formula; system; method; remark; Bader effective charge of oxygen in the ground state [e]; Bader charge on core-ionised O, counting the hole's positive charge [e]; screening electrons gained by the adsorbate with the core hole (Bader count, which overstates charge transfer)
bare rutile TiO2(110); "O atom (in OH; bonded to H, and to Ti of the surface) of the adsorbed product of the step H2O → OH* + H* (H2O dissociates at a bond to H), coverage 0.87 per nm²"; r2SCAN on r2SCAN+rVV10 geometries; the product may have lower forms; -1.17; -0.74; 0.39